DFT results

DD-RSH-CAM run on MgZnSe₂ (No. 115), interstitial manganese atom, ordered alloy (remark: this charge state isn't settled) finished: distance from the Mn atom to its nearest neighbour, Se (charge +2) = 2.50 Å, distance from the Mn atom to its nearest neighbour, Se (charge +1) = 2.48 Å, distance from the Mn atom to its nearest neighbour, Se (charge -1) = 2.51 Å